At the rVV10 level, Ga2AsI [Cm] shows a nearest-neighbor distance averaged over Ga atoms of 2.540 Å.
According to DFT-r2SCAN, In2Ga6As5N3 [Pm] has a nearest-neighbor distance averaged over Ga atoms of 2.026 Å.